- the reaction cyclo[CH(O)CH2CH2CHCHCH]* → cyclo[CH(O)CH2CHCHCHCH]* + H* on Rh(111): harmonic transition-state theory on r2SCAN+rVV10//rev-vdW-DF2 (remark: the same calculation in rev-vdW-DF2 missed its lab check on barriers; the slab's lower magnetic state isn't used) log10 of the forward rate constant in s⁻¹ (200 °C) 9.2, log10 of the forward rate constant in s⁻¹ (300 °C) 9.8, log10 of the forward rate constant in s⁻¹ (400 °C) 10.3, log10 of the backward rate constant in s⁻¹ (300 °C, per site at unit coverages) 6.9
- SiO2 on the polar faces of 4H-SiC, C atom (bonded to 1 C at 1.29 Å and 3 Si at 1.95 to 2.04 Å; bonded to the added C; 3.4 Å into the 4H-SiC from the interface at the C face (000-1) of 4H-SiC) at interstitial C (charge +2; 2.3 Å into the 4H-SiC from the interface at the C face (000-1) of 4H-SiC) in a stack: PBEsol ΔSCF on HSE06 geometries (remark: atoms' shifts narrowly missed their lab check; one small model of the interface; a final state kept from drawing electrons into an empty level) core-level C 1s binding-energy shift (relative to the mean line inside the 4H-SiC without the defect) 2.70 eV, initial-state part of the C 1s shift (relative to the mean line inside the 4H-SiC without the defect) 2.73 eV, final-state (screening) part of the C 1s shift (relative to the mean line inside the 4H-SiC without the defect) -0.03 eV
- substrate-free ZrO2 film with a thickness of 8 cation layers, cut parallel to the (011) plane of the polar Pca21 crystal, polar axis: c, biaxial strain: -1.5%, adsorbates: none, face labels: by as-cut polarization: HSE06 on r2SCAN+rVV10 geometries (remark: not checked against measurements; the film left that phase as it relaxed, and what it became depends on the search) excess energy per surface area (mean of both faces, relative to the equally strained crystal) 1.124 J/m², energy relative to the bulk monoclinic (P21/c) phase without strain 399.4 meV per cation, vacuum level at the polarization's positive face minus that at its negative face 0.00 eV
- the gas-phase dissociative electron attachment e⁻ + GeBr3I → GeBr2I + Br⁻: PBE0-D3(BJ)//ωB97X-D3(BJ) (remark: not checked against measurements) thermochemical threshold energy at 0 K -0.29 eV
- β-Si3N4 in P63/m, C on Si's site, charge -2, C relaxed off the site: DFT (PBEsol) distance from C to Si (the nearest Si among the neighbors of C and of its starting site) 1.97 Å, stretching force constant between C and Si (the nearest Si among the neighbors of C and of its starting site) 7.9 eV/Å², distance from C to N (the 4th nearest N among the neighbors of C and of its starting site) 2.80 Å, stretching force constant between C and N (the 4th nearest N among the neighbors of C and of its starting site) -0.1 eV/Å²
- amorphous Al2O3 with 7.2 OH per nm², surface O atom (bonded to 3 Al, and to Hf of the adsorbate; 1.7 Å below the adsorbate-free surface's top heavy atom) beside intact adsorbed HfBr4, coverage 0.90 per nm²: r2SCAN on r2SCAN+rVV10 geometries (remark: one small patch, and a learned potential made the glass; the surface is metastable, as it has a lower form; a bond of the surface opens) Bader charge of O (ground state) -1.60 e, Bader charge of O (with the core hole, counting its charge) -0.94 e
- N on O's site with added H near the interface of amorphous Al2O3 on bixbyite In2O3(001), 7.2 Å into the bixbyite In2O3 from interface 1: HISS (remark: one site in one model; includes a wider rearrangement of the stack; the passivant doesn't stay bonded at the defect; an unsure charge correction; not checked against measurements) binding energy (positive if bound) relative to a free H atom (Fermi level at the VBM of bixbyite In2O3) 5.56 eV
- AlN(0001) with 0.75 ML NH2 + 0.25 ML NH3 on the surface Al atoms, tetrakis(ethylmethylamido)hafnium adsorbed, 10 Pa gas pressure, 1.00 nm² cell: transition-state theory on ωB97M-V//r2SCAN+rVV10 (remark: not checked against measurements; crowded by its periodic images; the polar slab has an unscreened field) log10 of the equilibrium fractional coverage by the intact molecule, ignoring reactions (250 °C) -5.9
- sinoite (disilicon dinitride oxide), P interstitial defect (P_i), μi = μi(pure element) for every species: hybrid DFT (HSE06) (remark: a lower state may be missing; not checked against measurements) formation energy with Fermi level in mid gap 5.05 eV, most stable charge with Fermi level in mid gap 0.00 e, formation energy with Fermi level at valence band top (charge +3) -0.01 eV, formation energy with Fermi level at valence band top (charge +2) 0.71 eV, formation energy with Fermi level at valence band top (charge +1) 2.32 eV, formation energy with Fermi level at valence band top (charge 0) 5.05 eV
- H-terminated GaP(001)-(2×2), reaction As2(g) → As2* (adsorption of a growth species), one H on each dimer, 1.18 nm² cell: r2SCAN+rVV10 change in the cell's outward dipole (with the molecule adsorbed, from the slab before adsorption) -0.03 e Å
- a-InGaZnO4 (cooling rate 270 K/ps), O atom (bonded to 1 In, 1 Ga and 1 Zn; 3.53 Å from the defect) at an O vacancy holding two H (charge +2; as one H on metal and a hydroxyl; the missing O was bonded to 3 Zn; nearest metals Zn at 1.8 Å, Zn at 2.2 Å, Zn at 2.5 Å, Zn at 3.2 Å and In at 3.7 Å): DFT (r2SCAN) (remark: not checked against measurements; a learned potential made the glass; without the cell's charged background, about 0.2 eV higher per unit of positive charge; with the core hole its sign may differ) initial-state O 1s binding-energy shift (relative to its element's mean in the defect-free film) 0.07 eV, initial-state O 1s binding-energy shift (relative to the same atom without the defect) 0.48 eV
- densified a-SiO2, one H2O molecule, static, min.-energy site, 1 cell, d(center–nearest atom) = 1.6 Å in pristine glass, min. contact d(H···O) = 1.64 Å: r2SCAN+rVV10 (remark: the glass is a bond-switching model) Bader charge of the molecule -0.03 e, longest bond length in the molecule 0.996 Å, largest displacement of an atom of the glass 1.01 Å, strain energy of the glass 1.69 eV
- Sb_i in a-SiN:H ([H] = 20 at.%), in the -1 charge state, mean over the most stable site of each cell: DFT (r2SCAN) (remark: the glass is a bond-switching model; the guest binds to a flaw of the glass in some cells) Bader charge of Sb -0.17 e, net spin moment 0 μB
- bond scission of adsorbed BNB that gives BN* and B* on iridium (111): rev-vdW-DF2 (remark: not checked against measurements) reaction energy (each species adsorbed separately) 0.93 eV
- SiHOCH(CH2N(CH3)2)(CH3)* + H* formation from SiH2OCH(CH2N(CH3)2)(CH3)* on (111)-oriented, Ni/Si-terminated NiSi: harmonic transition-state theory on optB88-vdW//rev-vdW-DF2 (remark: the same calculation in rev-vdW-DF2 missed its lab check on barriers; the barrier may be too low, as DFT didn't follow the whole path) log10 of the forward rate constant in s⁻¹ (200 °C) 9.8, log10 of the forward rate constant in s⁻¹ (300 °C) 10.4, log10 of the forward rate constant in s⁻¹ (400 °C) 10.8
- nitrogen-doped 4H-SiC (P6_3mc) with [N_Si] = 7.6×10²⁰ cm⁻³ (1.56% of that sublattice), r2SCAN cell dimensions of the dopant-free crystal, periodic neutral dopants, k site 4-fold coordinated by C, local point group m, spin-orbit effects excluded: DFT (r2SCAN) (remark: not checked against measurements; another form is close in energy, and other methods may prefer it) shift on doping of the lowest level into which the conduction band edge splits (majority spin) -0.109 eV, spectral weight of the lowest level into which the conduction band edge splits (majority spin) 22 %, shift on doping of the second-lowest level into which the conduction band edge splits (majority spin) 0.040 eV, spectral weight of the second-lowest level into which the conduction band edge splits (majority spin) 64 %, shift on doping of the third-lowest level into which the conduction band edge splits (majority spin) 0.130 eV, spectral weight of the third-lowest level into which the conduction band edge splits (majority spin) 8 %